Calculated properties

optB88-vdW run on InAl4N5 in I-4 (remark: doubtful: it includes the strain energy of another functional's geometry) finished: E_form = -1.35 eV per atom
BEEF-vdW run on HgMg5S3Se3 in P3m1 finished: E_form = -1.15 eV per atom